Simulation summary

1. TaNbAsP [Imm2], (010) surface, 5.1 Å film: DFT-PBEsol density of states within about 0.2 eV of the Fermi energy 0.951 states/eV per atom
2. Ge4NiRu [R-3m], (11-20) facet, 8.1-Å-thick slab: DFT-PBEsol density of states within about 0.2 eV of the Fermi energy 0.541 states/eV per atom
3. Fe2CoNi [Cmcm]: DFT-PBEsol density of states within about 0.2 eV of the Fermi energy 0.853 states/eV per atom, spin polarisation near the Fermi level -64.67 %, max. atomic spin moment ms 2.679 μ_B
4. B2 HfRu [Pm-3m], (110) facet, 4.5-Å-thick slab: DFT-PBEsol density of states within about 0.2 eV of the Fermi energy 0.634 states/eV per atom
5. Ag3Sb [Pmmn]: DFT-PBEsol density of states within about 0.2 eV of the Fermi energy 0.255 states/eV per atom
6. α-Ta2C [P-3m1], (10-10) surface, 13.4 Å film: SCAN density of states within about 0.2 eV of the Fermi energy 0.562 states/eV per atom
7. Sb2Ti [I4/mcm], (101) facet, 6.5-Å-thick slab: DFT-PBEsol density of states within about 0.2 eV of the Fermi energy 0.631 states/eV per atom
8. GeNiPt [Pmmn], (100) facet, 7.0-Å-thick slab: vdW-DF-C09 density of states within about 0.2 eV of the Fermi energy 0.700 states/eV per atom
9. Cr2Te3 [R-3], (11-20) facet, 6.8-Å-thick slab: DFT-PBEsol density of states within about 0.2 eV of the Fermi energy 0.405 states/eV per atom, spin polarisation near the Fermi level 85.04 %, max. atomic spin moment ms 3.076 μ_B
10. BiLa, slab model of the (001) surface, t ≈ 10 Å, outermost La atoms replaced with Ga: PW91 density of states within about 0.2 eV of the Fermi energy 1.069 states/eV per atom
11. HfN4Nb2Ta [P3m1], (11-20) facet, 6.0-Å-thick slab: DFT-PBEsol density of states within about 0.2 eV of the Fermi energy 0.612 states/eV per atom
12. AlCV2 MAX phase [P6_3/mmc]: SCAN density of states within about 0.2 eV of the Fermi energy 0.534 states/eV per atom
13. CN2NbW2 [P-6m2], (11-20) facet, 8.7-Å-thick slab: DFT (LDA) density of states within about 0.2 eV of the Fermi energy 0.368 states/eV per atom
14. 3R-NbS2 [R3m]: r²SCAN+rVV10 density of states within about 0.2 eV of the Fermi energy 0.910 states/eV per atom, ⟨vF⟩ 2.238 10⁵ m/s
15. Sr [Im-3m], (110) surface, 13.2 Å film: DFT-PBEsol (remark: doubtful) density of states within about 0.2 eV of the Fermi energy 1.123 states/eV per atom
16. Pt2Sn3 [P6_3/mmc]: DFT-PBE density of states within about 0.2 eV of the Fermi energy 0.332 states/eV per atom
17. B2 AlNi [Pm-3m], (110) facet, 6.1-Å-thick slab: DFT-PBEsol density of states within about 0.2 eV of the Fermi energy 0.531 states/eV per atom
18. AuCuSb [Pmm2]: WC density of states within about 0.2 eV of the Fermi energy 0.353 states/eV per atom
19. Au3Mg2 [P-3m1], (0001) facet, 16.8-Å-thick slab: DFT-PBEsol (remark: doubtful) density of states within about 0.2 eV of the Fermi energy 0.378 states/eV per atom
20. B2 FeRh, (110) facet, 17.0-Å-thick slab: DFT-PBE density of states within about 0.2 eV of the Fermi energy 0.951 states/eV per atom, spin polarisation near the Fermi level -72.03 %, max. atomic spin moment ms 3.227 μ_B
21. NbSe2 [P63/mmc]: optB88-vdW density of states within about 0.2 eV of the Fermi energy 0.961 states/eV per atom
22. HfTe2 [P-3m1], nanosheet, number of layers: 1: optB88-vdW density of states within about 0.2 eV of the Fermi energy 0.155 states/eV per atom
23. rutile O2V, (001) facet, 4.3-Å-thick slab: DFT-PBE density of states within about 0.2 eV of the Fermi energy 0.348 states/eV per atom, spin polarisation near the Fermi level 98.84 %, max. atomic spin moment ms 0.643 μ_B
24. alpha-Al, (110) facet, 11.4-Å-thick slab: WC density of states within about 0.2 eV of the Fermi energy 0.464 states/eV per atom
25. MoS2Se2Ta [Cm], nanosheet, number of layers: 1: MS2 density of states within about 0.2 eV of the Fermi energy 0.505 states/eV per atom
26. RhRu [R-3m], (11-20) facet, 5.3-Å-thick slab: DFT-PBE density of states within about 0.2 eV of the Fermi energy 1.620 states/eV per atom
27. hcp Pb, (0001) facet, 8.9-Å-thick slab: DFT-PBE (remark: doubtful) density of states within about 0.2 eV of the Fermi energy 0.974 states/eV per atom
28. tetragonal FeTe, nanosheet, 2L: DFT (LDA) density of states within about 0.2 eV of the Fermi energy 0.794 states/eV per atom, spin polarisation near the Fermi level -5.55 %, max. atomic spin moment ms 1.917 μ_B
29. hcp Rh: DFT-PBEsol density of states within about 0.2 eV of the Fermi energy 1.718 states/eV per atom, ⟨vF⟩ 3.928 10⁵ m/s
30. MoW [Imma], (010) facet, 6.7-Å-thick slab: DFT-PBE (remark: doubtful) density of states within about 0.2 eV of the Fermi energy 0.908 states/eV per atom
31. CoCuSn [P6_3/mmc], (11-20) facet, 8.5-Å-thick slab: DFT-PBEsol density of states within about 0.2 eV of the Fermi energy 1.047 states/eV per atom
32. SrHfTe6 [Amm2], sheet, 2 layers: PBE+D3(BJ) density of states within about 0.2 eV of the Fermi energy 0.348 states/eV per atom